{"formula": "Mg2WO5", "sg": "Cmcm", "case": "electrons", "xc": "r2SCAN+SOC", "Seebeck coefficient at 300 K (doping 1e+18 per cm³) [μV/K]": -555, "Seebeck coefficient at 300 K (doping 1e+19 per cm³) [μV/K]": -358, "Seebeck coefficient at 300 K (doping 1e+20 per cm³) [μV/K]": -174, "Seebeck coefficient at 300 K (doping 1e+21 per cm³) [μV/K]": -50}
{"formula": "BaSn2O3", "sg": "C2/c", "case": "electrons", "xc": "HSE06+SOC", "Seebeck coefficient at 300 K (doping 1e+18 per cm³) [μV/K]": -577, "Seebeck coefficient at 300 K (doping 1e+19 per cm³) [μV/K]": -378, "Seebeck coefficient at 300 K (doping 1e+20 per cm³) [μV/K]": -182, "Seebeck coefficient at 300 K (doping 1e+21 per cm³) [μV/K]": -32}
{"formula": "C15 TaV₂", "xc": "PBEsol+SOC", "superconducting temperature at other mu star (0.10) [K]": 7.1, "superconducting temperature at other mu star (0.16) [K]": 3.4}
{"formula": "CrTa₂F₁₂", "sg": "#2", "xc": "r2SCAN+U+rVV10", "mean on site force constant (Cr) [N/m]": 225, "mean on site force constant (Ta) [N/m]": 747, "mean on site force constant (F) [N/m]": 166}
{"formula": "BaAuSe3", "sg": "P21/m", "xc": "r2SCAN+SOC", "remark": "The undoped crystal's own electrons and holes change the coefficient by 10 μV/K or more up to 10²¹ per cm³ at 300 K, up to 10²¹ at 600 K and up to 10²¹ at 900 K, and the second set's often at heavier doping and lower temperature too. Those values, of which some even have their sign reversed, hang on the overlap, and on giving electrons and holes the same relaxation time. r2SCAN can close a real gap. HSE06 gives these bands no gap", "undoped conductivity over relaxation time (best conducting, 300 K) [×10¹⁸ per Ω m s]": 570, "undoped conductivity over relaxation time (best conducting, 600 K) [×10¹⁸ per Ω m s]": 570, "undoped conductivity over relaxation time (best conducting, 900 K) [×10¹⁸ per Ω m s]": 570, "undoped conductivity over relaxation time (second, 300 K) [×10¹⁸ per Ω m s]": 1.5, "undoped conductivity over relaxation time (second, 600 K) [×10¹⁸ per Ω m s]": 1.5, "undoped conductivity over relaxation time (second, 900 K) [×10¹⁸ per Ω m s]": 1.6}
{"formula": "Ca₅SnS₆", "sg": "#12", "xc": "r2SCAN meta-GGA", "mean on site force constant (Ca) [N/m]": 84, "mean on site force constant (Sn) [N/m]": 63, "mean on site force constant (S) [N/m]": 82}
{"formula": "Al₂Te₂Se", "sg": "#44", "case": "temp. 300 K", "xc": "r2SCAN+rVV10", "cubic forces at classical thermal displacements percent of harmonic": 18, "four phonon percent of heat carrying phonons scattering": 18, "tunnelling percent of conductivity": 1}
{"formula": "Na2Ba2B10O17(OH)2", "sg": "C2", "case": "electrons", "xc": "r2SCAN+SOC", "highest power factor over relaxation time (300 K) [×10¹⁰ W/(m K² s)]": 3.3, "highest power factor over relaxation time (600 K) [×10¹⁰ W/(m K² s)]": 8.8, "highest power factor over relaxation time (900 K) [×10¹⁰ W/(m K² s)]": 14}
{"formula": "ZnIrF₆", "sg": "#163", "xc": "r2SCAN and HSE06", "electronic permittivity": 2.68, "ionic permittivity": 3.12, "refractive index": 1.64, "birefringence": 0.033, "reflectance below the gap": 0.058, "electronic polarisability [Å³ per formula unit]": 8.40}
{"formula": "SrAg₂SnSe₄", "sg": "#23", "xc": "r2SCAN+rVV10 and r2SCAN", "mean electronic permittivity": 7.63}
{"formula": "Pb4ZrTi3O12", "sg": "I4mm", "case": "holes", "xc": "r2SCAN+SOC", "Seebeck coefficient at 300 K (doping 1e+18 per cm³) [μV/K]": 498, "Seebeck coefficient at 300 K (doping 1e+19 per cm³) [μV/K]": 302, "Seebeck coefficient at 300 K (doping 1e+20 per cm³) [μV/K]": 124, "Seebeck coefficient at 300 K (doping 1e+21 per cm³) [μV/K]": 31}
{"formula": "MgZn4Se5", "sg": "P3m1", "xc": "r2SCAN meta-GGA", "energy above hull [meV/atom]": 14, "cohesive energy [eV/atom]": 2.99, "density [g/cm³]": 4.82}